We ran LDA on NiBaSi [No. 62] (compare: structure) and found that its volume in the local-density approximation is 22.77 Å³/atom and its E_form calculated within the LDA is -0.529 eV/atom.